1. O(Al)2 dangling-bond defect near the a-Al2O3/ML-MoS2 interface, 1.3 Å deep in a-Al2O3, measured from interface 1: TASK (remark: one site in one model; the defect moves or rebonds away from this site; includes a wider rearrangement of the stack; its depth differs with its charge; the same calculation in HSE06 missed its lab check) defect level (+1/-1) above the valence band edge of monolayer MoS2 0.25 eV
2. Co(CH2CHCH2)(CO)3* → Co(CH2CHCH2)(CO)2* + CO* on the Co/Si-terminated CoSi(100) surface with 20.5 preadsorbed Co atoms/nm², periodic surface cell of 1.56 square nanometres: harmonic transition-state theory on RPBE//rev-vdW-DF2 (remark: may include the slab's own magnetism; an adsorbed state may be short-lived; it may split as it lands; the barrier may be far too high, as the top wasn't joined to the reactant; no saddle, as the path falls straight to the products; may be too fast, as any rise to the separated fragments isn't counted) lg(k_fwd/s⁻¹) at 200 °C 11.1, lg(k_fwd/s⁻¹) at 300 °C 11.5, lg(k_fwd/s⁻¹) at 400 °C 11.8
3. β-gallium oxide (space group C2/m, #12), gallium-site molybdenum (Mo_Ga), charge 0, spin 3/2, on the Ga site with 6 O at a mean 2.00 Å, about Cs symmetry, nucleus: Mo with 6 O at 2.06 to 2.13 Å, part of the defect and with the most spin: HSE06 (remark: not checked against measurements) ⁹⁵Mo quadrupolar coupling constant CQ -2.53 MHz, η_EFG 0.29
4. amorphous multicomponent oxide with In, Ga and Zn cations in a mole ratio of 10:1:1, In atom (bonded to 5 O at 2.11 to 2.33 Å), defect-free, melt-quenched sample 6: r2SCAN with semicore states (remark: such values missed their lab check, which had only other elements; a learned potential made the glass; the sign means little, as η is near 1) C_Q(¹¹⁵In) 191 MHz
5. HfZrO4 (space group Pc), vacancy of O next to a vacancy of Zr, on the O site with 2 Hf + 2 Zr neighbours at a mean 2.19 Å, net spin 0 μB at charge +2 and 1 μB at charge +1, in a metastable form at charge +1: HSE06 (remark: a lower electronic state was found; from an extrapolated curve; such values missed their lab check) reorganisation energy λ for q = +1, starting at the q = +2 equilibrium geometry 4.44 eV
6. alpha-alumina (space group R-3c, #167), aluminum-site yttrium paired with aluminum-site calcium (Y_Al–Ca_Al), charge 0, spin 1/2, about C1 symmetry, nucleus: Al with 6 O at 1.81 to 1.98 Å, 1.96 Å from the atom with the most spin: PBEsol on HSE06 geometries (remark: the sign means little, as η is near 1) quadrupole coupling constant CQ(²⁷Al) 3.68 MHz
7. NiSi (nickel monosilicide) (space group Pnma, #62), substitutional-interstitial As-H pair (As on the Si site), MnP structure type, 96-site supercell model, r = 2.20 Å, 3 common host neighbors, H next to 3 Ni and 1 Si: RPBE on rescaled r2SCAN geometries (remark: not checked against measurements) binding energy Eb (positive values indicate an attractive interaction) -0.213 eV
8. InAlP2 (P-4m2) with Ge on 6.25% of the P sites (1.4×10²¹ cm⁻³), ordered alloy, periodic array of neutral dopants, at the undoped r2SCAN lattice, no spin-orbit coupling: LAK on r2SCAN geometries (remark: not checked against measurements; its carriers are neither clearly free nor bound) ΔE_CBM (doped minus undoped, host cores aligned) 0.041 eV, conduction-band-edge spectral weight after doping 99 %, CBM weight on Ge 1.5 %, conduction-band-edge spin splitting ΔEc (minority − majority) 0.023 eV
9. pristine AlN (10-10) facet, C atom (in C9H17N2Zr; bonded to 3 H and N; one of 4 alike) of reacted ZrCp(NMe2)3 (split into C9H17N2Zr (on Al and N) and C2H6N (on Al)), adsorption density 0.59 nm⁻²: r2SCAN ΔSCF on r2SCAN+rVV10 geometries (remark: not checked against measurements; other products may be lower) C 1s XPS peak shift on the binding-energy scale, referenced to the C site bonded to 3 H and N in the gas-phase ZrCp(NMe2)3 precursor -0.29 eV, initial-state part of the C 1s shift (relative to C bonded to 3 H and N in gaseous ZrCp(NMe2)3) 0.80 eV, screening part of the C 1s XPS binding-energy shift relative to C bonded to 3 H and one N in gas-phase CpZr(NMe2)3 -1.09 eV
10. amorphous ZrO2 on amorphous Al2O3, O vacancy (charge +2; 5.7 Å into the amorphous ZrO2 from the interface; nearest its centre are O at 0.8 Å, Zr at 1.8 Å and O at 2.0 Å) in a stack: PBEsol on HSE06 geometries (remark: atoms' shifts narrowly missed their lab check; one small model of the interface; includes a wider rearrangement of the stack) O 1s ΔBE due to the defect (initial state, single atom, r = 2.7 Å from the defect centre) 0.33 eV, O 1s ΔBE due to the defect (initial state, single atom, r = 2.9 Å from the defect centre) 0.48 eV, O 1s ΔBE due to the defect (initial state, single atom, r = 3.1 Å from the defect centre) 0.64 eV, O 1s ΔBE due to the defect (initial state, single atom, r = 3.2 Å from the defect centre) 0.52 eV, defect-induced O 1s BE shift without final-state effects (one atom 3.3 Å from the defect center, lower signed value of the 2 site types there) 0.14 eV, initial-state ΔBE(O 1s) due to the defect (single atom, higher ΔBE of 2 site types 3.3 Å from defect center) 0.55 eV
11. I atom transfer from adsorbed AlF2I to the Al-terminated Ni2Al3(10-11) surface, leaving AlF2*: RPBE//rev-vdW-DF2 (remark: this method puts whole depositions too far uphill) ΔEr (each adsorbed species calculated separately) -0.05 eV
12. short-circuited TiN(111)/Hf0.5Zr0.5O2(001)/TiN(111) capacitor with a polar Pca2_1 film and Ti-terminated electrodes, 8 cation planes thick, ordered alloy, rock-salt TiN strained to fit the film, abrupt single-domain model, polarization counted from cubic fluorite, with Nb in place of all the outermost cations and 1/2 O added for each outermost cation at its top interface: r2SCAN+rVV10 (remark: not checked against measurements; such voltages were far off in lab checks, mostly with the wrong sign) built-in voltage Vbi (top minus bottom electron barrier, D = 0) 0.91 V
13. hydroxylated α-cristobalite SiO2(101) (single silanols, 4.9 OH/nm²), gain peak (mostly the O-H stretch of OH bonded to Si) in the infrared difference spectrum (after less before, reacting groups only, field normal to the surface, 20 cm-1 line width) of the step O-SiMe3* + AlCl3 → O-AlCl2* + SiMe3Cl (earlier: SiMe3(NMe2) binds at O-H and loses NMe2 as HNMe2), slab model with a cell area of 1.6 nm²: r2SCAN+rVV10 (remark: such values missed their lab check in r2SCAN+rVV10; the product may have lower forms) band position (harmonic approximation) 3803 cm⁻¹
14. SiCH3 adsorbed on Si-terminated Mo5Si3(110): RPBE//rev-vdW-DF2 (remark: the same calculation in rev-vdW-DF2 missed its lab check) formation energy w.r.t. CH4(g) + SiH4(g) + H2(g) 0.07 eV
15. gaseous Nb(SH)2, name: bis(sulfanyl)niobium: binary-encounter-Bethe (BEB) theory on G0W0 levels//ωB97X-D3(BJ) (remark: not checked against measurements) total electron-impact ionization cross section Q_ion(50 eV) 14.9 Å², total electron-impact ionization cross section Q_ion(70 eV) 14.9 Å², total electron-impact ionization cross section Q_ion(100 eV) 13.9 Å², total electron-impact ionization cross section Q_ion(200 eV) 10.4 Å², total electron-impact ionization cross section Q_ion(500 eV) 5.84 Å², total electron-impact ionization cross section Q_ion(1000 eV) 3.48 Å²
16. clean Cu(111) surface, Sn atom (in H2Sn; bonded to 2 H, and to 3 Cu of the surface) of reacted SnH4 (split into H2Sn (on Cu) and 2 × H (on Cu)), adsorption density 1.14 nm⁻²: RPBE ΔSCF on r2SCAN+rVV10 geometries (remark: its lab check passed, but had no case like this; its calibration, in a metal, may not carry over; other products may be lower) Sn 3d5/2 binding energy (referenced to the Fermi level, calibrated to one measured line) 484.92 eV
17. amorphous In-Zn mixed oxide with a molar In-to-Zn ratio of 5:1, In atom (with a share of the trapped electrons; neighbours O at 2.20, 2.24, 2.25 and 2.26 Å; nearest metal In at 2.98 Å; 2.81 Å from the defect) at interstitial H (charge -1; as a hydroxyl; nearest metals Zn at 2.5 Å, Zn at 2.7 Å, In at 2.8 Å, In at 2.8 Å and In at 2.9 Å): LAK ΔSCF on r2SCAN geometries (remark: not checked against measurements; a learned potential made the glass; it may ionize in a larger cell; metals trap two of the electrons, and in HSE06 such forms are almost never as stable as charge +1; without the cell's charged background, about 0.2 eV higher per unit of positive charge) In 3d chemical shift in binding energy, referenced to the average of all In sites in the defect-free film 0.08 eV
18. Zn2SnO4 (P4122) with 3.12% of the O sites occupied by H (1.5×10²¹ cm⁻³), ordered neutral dopants, site coordinated by 3 Zn + 1 Sn, undoped-host r2SCAN lattice, point symmetry 1, no SOC: LAK on r2SCAN geometries (remark: not checked against measurements) shift of the lowest VBM sublevel (doped − undoped) -0.060 eV, lowest-sublevel spectral weight of the split valence band edge Ev 23 %, energy of the second-lowest VBM-derived level in the doped crystal relative to the undoped VBM 0.014 eV, spectral weight of the second-lowest sublevel of the split valence band edge 53 %
19. hexagonal La2O3 with a bare (0001) surface, surface O atom (bonded to 4 La; 0.8 Å below the adsorbate-free surface's top heavy atom) beside intact adsorbed acetic acid, adsorption density 0.83 nm⁻²: HSE06 ΔSCF on r2SCAN+rVV10 geometries (remark: its lab check passed, but had no case like this; the substrate's O line converged slowly; at best metastable, as a reacted form is lower; a little less sure, as it converged slowly) ΔBE(O 1s) vs. the substrate peak -0.08 eV
20. 4H-silicon carbide, silicon-site titanium paired with carbon-site phosphorus (Ti_Si–P_C), 4H polytype, charge +1, on the C site with 4 Si at 1.89 Å and the Si site with 4 C at 1.88 to 1.89 Å, atom: Ti with 4 C at 1.98 to 2.31 Å, 1 P at 2.39 Å and 3 Si at 2.64 Å, part of the defect: HSE06 ΔSCF on r2SCAN geometries (remark: such values missed their lab check, which had only other elements) Ti 2p core-level shift with respect to Ti_Si in the 0 charge state 0.05 eV
21. YAG (YAG) (space group Ia-3d, #230), yttrium-site cadmium (Cd_Y): r2SCAN (remark: this charge state isn't settled) Bader charge on Cd for defect charge state q = +2 1.41 e, Bader charge on Cd for defect charge state q = +1 1.40 e
22. complex of one indium vacancy and 3 hydrogen atoms near the a-HfO2/a-In2O3 interface, 3.0 Å deep in a-In2O3, measured from interface 1: HISS (remark: one site in one model; a metastable level in HSE06; the same calculation in HSE06 missed its lab check) ε(+3/+2) − E_VBM, a-In2O3 1.09 eV, ε(+1/0) − E_VBM, a-In2O3 1.10 eV
23. wurtzite gallium nitride (space group P63mc, #186), gallium-site scandium paired with gallium-site cadmium (Sc_Ga–Cd_Ga), charge 0, spin 1/2, about Cs symmetry, nucleus: Ga with 4 N at 1.94 to 1.95 Å, 4.37 Å from the atom with the most spin, mean of 2 alike: PBEsol on HSE06 geometries (remark: the isotropic part lacks core polarization) A_iso(⁶⁹Ga) -9.77 MHz, ⁶⁹Ga anisotropic hyperfine parameter b (A∥ = a + 2b) 0.76 MHz
24. a regular Si-Si bond with added H near the interface of SiO2 on Si0.75Ge0.25(001) strained to Si, 1.6 Å into the Si0.75Ge0.25 from interface 1: r2SCAN (remark: one site in one model; not checked against measurements) Eb (>0 bound) vs. interstitial H at 8.3 Å in Si0.75Ge0.25, EF = E_VBM(Si0.75Ge0.25) 0.41 eV, ΔEb (positive if bound) with respect to H_i 8.3 Å deep in the Si0.75Ge0.25, EF at midgap(Si0.75Ge0.25) 0.34 eV
25. GaAlSb2 (space group P-4m2), W on Al's site, an ordered alloy: r2SCAN+rVV10 with HSE06 band edges (remark: spin-orbit coupling matters here, and is left out; less sure for a partly filled d or f shell; a charge may not be stable) ε(0/-) − Ev 1.03 eV, Ec − ε(0/-) 0.06 eV
26. MIM structure with a monoclinic ZrO2(010) dielectric and TiN(001) electrodes, O atom (bonded to 1 Al at 1.89 Å, 3 Zr at 2.19 to 2.38 Å and 1 Ti at 2.23 Å; bonded to the added Al; 2.2 Å into the monoclinic ZrO2(010) from the electrode's outer plane) at Al on N's site (2.4 Å into the monoclinic ZrO2(010) from the electrode's outer plane) in a stack: LAK ΔSCF on r2SCAN geometries (remark: atoms' shifts narrowly missed their lab check; one small model of the interface; the stack has a lower, rebuilt form; includes a wider rearrangement of the stack; atoms move off their sites; the stack's own moments are left out; the oxide's binding energies are probably too high) O 1s BE (vs. EF, calibrated to one measured line) 531.75 eV
27. normal spinel magnesium aluminate, magnesium-site niobium (Nb_Mg): r2SCAN nearest-neighbor Nb-O distance (charge state +1) 2.02 Å, Nb displacement from the ideal lattice site, charge state +1 0.01 Å, nearest-neighbor Nb-O distance (charge state 0) 2.00 Å, Nb displacement from the ideal lattice site, charge state 0 0.31 Å, nearest-neighbor Nb-O distance (charge state -2) 2.00 Å, Nb displacement from the ideal lattice site, charge state -2 0.43 Å
28. the aqueous equilibrium [Hf(OH)4(H2O)2] + C4H6O5 ⇌ [Hf(C4H3O5)(OH)(H2O)3] + 2 H2O, ligand, in any protonation state: L-malate: r2SCAN-D4/SMD//B3LYP-D4 with 12 explicit outer waters (remark: not checked against measurements, and ωB97M-V/SMD's mean absolute error on binding constants is 2.5 log units) log10 equilibrium constant (25 °C) 11.0
29. amorphous In-Ga-Zn oxide (In:Ga:Zn = 3:1:2), O atom (of those within 4 Å) whose 1s level changes most at an O vacancy (charge +2): r2SCAN with half a core hole (remark: such values missed their lab check; a learned potential made the glass; some sites aren't minima in HSE06; some sites include a lasting rearrangement of the glass) ⟨E_onset⟩ of the O K edge (mean of 29 sites, σ_abs = 0.25 Mb, broadening 1 eV, aligned to exp. ZnO peak) 531.55 eV, lowest site-resolved O K-edge NEXAFS onset (29 sites, threshold of 0.25 Mb, spectra broadened by 1 eV and calibrated to the experimental peak of ZnO) 530.35 eV, maximum O K-edge absorption onset over 29 sites (cross-section threshold 0.25 Mb, 1 eV broadening, calibrated to the measured ZnO peak) 532.66 eV, 1σ width of the distribution of O K-edge absorption onset energies over 29 sites 0.56 eV, mean O K-edge NEXAFS onset of the 6 sites having 2 In, 1 Ga and 1 Zn as bonded neighbours (threshold of 0.25 Mb, spectra broadened by 1 eV and calibrated to the experimental peak of ZnO) 531.81 eV, onset energy of oxygen K-shell absorption (0.25 Mb crossing, 1 eV spectral broadening, calibrated with the measured ZnO peak, average of the 5 atoms with bonds to 2 In and 2 Zn) 531.24 eV
30. Mo occupying Al sites at the coincidence-lattice interface of RuAl(110) against Ta-terminated TaN(0001) (WC structure), one solute per 1.51 nm² of interface, lattice-matched at 6:10 surface cells with a 24.7° twist, mismatch strain of 1.6% and -0.5% taken up by TaN: PBEsol (remark: not checked against measurements; an idealized interface, with no sites tried inside the TaN) minimum segregation energy over all sites, relative to a substitutional site in bulk RuAl (negative if bound) 0.06 eV
31. NbAl3 (niobium trialuminide) (space group I4/mmm, #139), vacancy-assisted calcium migration, on the Al sublattice, in a pair with one Al vacancy: RPBE on r2SCAN geometries (remark: the same calculation in r2SCAN missed its lab check) Q at fixed vacancy concentration 1.29 eV
32. lone Co adatom on biaxially stretched single-layer WSe2 (3% tensile strain): transition-state theory on rev-vdW-DF2 with r2SCAN+rVV10's prefactor (remark: the same calculation in r2SCAN+rVV10 missed its lab check on barriers; a lower route may have been missed; the adatom is metastable, as it's lower once it enters or rearranges the surface) per-path rate constant for hopping in the lowest-barrier direction at 25 °C 0.044 s⁻¹, per-path rate constant for hopping in the lowest-barrier direction at 100 °C 38 s⁻¹, per-path rate constant for hopping in the lowest-barrier direction at 250 °C 86000 s⁻¹, per-path rate constant for hopping in the lowest-barrier direction at 400 °C 6.2e+06 s⁻¹